Calculated properties

BiZrRuO6 [P312], temperature: 300
functional: HSE
remark: without scattering by spins
κ_L along the highest-κ_L direction (BTE, HSE06, 300 K): 1.47 W/m·K
direction-averaged LTC in the isotopically pure limit at 300 K (phonon BTE at the HSE06 level): 1.42 W/m·K
lattice contribution to the a-axis thermal conductivity at 300 K (HSE06 + BTE): 1.47 W/m·K
HSE06 phonon thermal conductivity in the b direction at 300 K from Boltzmann transport theory: 1.47 W/m·K
c-axis κ_l at T = 300 K obtained by solving the BTE at the HSE06 level: 1.31 W/m·K

In2Te2Se [Cc], temperature: 300
functional: HSE
κ_L along the highest-κ_L direction (BTE, HSE06, 300 K): 2.30 W/m·K
direction-averaged LTC in the isotopically pure limit at 300 K (phonon BTE at the HSE06 level): 1.84 W/m·K
τ_4ph⁻¹/τ_tot⁻¹ for heat-carrying phonons at T = 300 K (HSE06, Boltzmann equation): 21.1 %
cutoff MFP giving half of the total lattice thermal conductivity at 300 K by the BTE with the HSE06 hybrid functional: 60.9 nm
lattice contribution to the a-axis thermal conductivity at 300 K (HSE06 + BTE): 1.97 W/m·K
HSE06 phonon thermal conductivity in the b direction at 300 K from Boltzmann transport theory: 1.50 W/m·K

xenotime-type dysprosium orthoarsenate
functional: HSE
κ_L along the highest-κ_L direction (BTE, HSE06, 300 K): 11.98 W/m·K

MnK2Se2 [Ibam], temperature: 300
functional: HSE
remark: without scattering by spins
κ_L along the highest-κ_L direction (BTE, HSE06, 300 K): 1.36 W/m·K
direction-averaged LTC in the isotopically pure limit at 300 K (phonon BTE at the HSE06 level): 0.99 W/m·K
lattice contribution to the a-axis thermal conductivity at 300 K (HSE06 + BTE): 0.92 W/m·K
HSE06 phonon thermal conductivity in the b direction at 300 K from Boltzmann transport theory: 0.68 W/m·K
c-axis κ_l at T = 300 K obtained by solving the BTE at the HSE06 level: 1.36 W/m·K

MgZn4Te5 [I-4], temperature: 300
functional: HSE
κ_L along the highest-κ_L direction (BTE, HSE06, 300 K): 14.11 W/m·K
direction-averaged LTC in the isotopically pure limit at 300 K (phonon BTE at the HSE06 level): 14.49 W/m·K
τ_4ph⁻¹/τ_tot⁻¹ for heat-carrying phonons at T = 300 K (HSE06, Boltzmann equation): 18.6 %
cutoff MFP giving half of the total lattice thermal conductivity at 300 K by the BTE with the HSE06 hybrid functional: 521.9 nm
lattice contribution to the a-axis thermal conductivity at 300 K (HSE06 + BTE): 14.11 W/m·K
HSE06 phonon thermal conductivity in the b direction at 300 K from Boltzmann transport theory: 14.11 W/m·K

MgB2O4 (magnesium metaborate) [Pbcn], temperature: 300
functional: HSE
κ_L along the highest-κ_L direction (BTE, HSE06, 300 K): 12.14 W/m·K
direction-averaged LTC in the isotopically pure limit at 300 K (phonon BTE at the HSE06 level): 7.00 W/m·K
τ_4ph⁻¹/τ_tot⁻¹ for heat-carrying phonons at T = 300 K (HSE06, Boltzmann equation): 12.9 %
cutoff MFP giving half of the total lattice thermal conductivity at 300 K by the BTE with the HSE06 hybrid functional: 6.3 nm
lattice contribution to the a-axis thermal conductivity at 300 K (HSE06 + BTE): 3.70 W/m·K
HSE06 phonon thermal conductivity in the b direction at 300 K from Boltzmann transport theory: 12.14 W/m·K

MoLaO3 [Pnma], temperature: 300
functional: HSE
remark: without scattering by spins
κ_L along the highest-κ_L direction (BTE, HSE06, 300 K): 5.55 W/m·K
direction-averaged LTC in the isotopically pure limit at 300 K (phonon BTE at the HSE06 level): 5.26 W/m·K
lattice contribution to the a-axis thermal conductivity at 300 K (HSE06 + BTE): 5.23 W/m·K
HSE06 phonon thermal conductivity in the b direction at 300 K from Boltzmann transport theory: 4.85 W/m·K
c-axis κ_l at T = 300 K obtained by solving the BTE at the HSE06 level: 5.55 W/m·K

Al3CuAs2Te2 [P-4m2]
functional: HSE
κ_L along the highest-κ_L direction (BTE, HSE06, 300 K): 15.67 W/m·K

Mg2NCl (magnesium nitride chloride) [R-3m]
functional: HSE
κ_L along the highest-κ_L direction (BTE, HSE06, 300 K): 11.21 W/m·K

Mn3Ga2O8 [C2/m], temperature: 300
functional: HSE
remark: without scattering by spins
κ_L along the highest-κ_L direction (BTE, HSE06, 300 K): 33.94 W/m·K
direction-averaged LTC in the isotopically pure limit at 300 K (phonon BTE at the HSE06 level): 18.43 W/m·K
lattice contribution to the a-axis thermal conductivity at 300 K (HSE06 + BTE): 7.61 W/m·K
HSE06 phonon thermal conductivity in the b direction at 300 K from Boltzmann transport theory: 33.94 W/m·K
c-axis κ_l at T = 300 K obtained by solving the BTE at the HSE06 level: 10.41 W/m·K

Gd2MoO6 [P212121], temperature: 300
functional: HSE
remark: without scattering by spins
κ_L along the highest-κ_L direction (BTE, HSE06, 300 K): 2.73 W/m·K
direction-averaged LTC in the isotopically pure limit at 300 K (phonon BTE at the HSE06 level): 2.65 W/m·K
lattice contribution to the a-axis thermal conductivity at 300 K (HSE06 + BTE): 2.54 W/m·K
HSE06 phonon thermal conductivity in the b direction at 300 K from Boltzmann transport theory: 2.73 W/m·K
c-axis κ_l at T = 300 K obtained by solving the BTE at the HSE06 level: 2.65 W/m·K

V2O5H2 [C2/m], temperature: 300
functional: HSE06+D3
remark: without scattering by spins
κ_L along the highest-κ_L direction (BTE, HSE06, 300 K): 12.73 W/m·K
direction-averaged LTC in the isotopically pure limit at 300 K (phonon BTE at the HSE06 level): 8.45 W/m·K
lattice contribution to the a-axis thermal conductivity at 300 K (HSE06 + BTE): 7.53 W/m·K
HSE06 phonon thermal conductivity in the b direction at 300 K from Boltzmann transport theory: 12.73 W/m·K
c-axis κ_l at T = 300 K obtained by solving the BTE at the HSE06 level: 5.27 W/m·K